Computed values

Zn2WCu12 (space group C2/m) | PET-OMat-S (machine-learned potential) | volume per atom 12.5 Å³ per atom
Ni2AgSn (space group Ama2) | PET-OMat-S (machine-learned potential) | volume per atom 14.9 Å³ per atom
Cs4Ag2PAs (space group Amm2) | PBEsol | volume per atom 34.2 Å³ per atom
SrCuBi (space group R3m) | PET-OMat-S (machine-learned potential) | volume per atom 29.0 Å³ per atom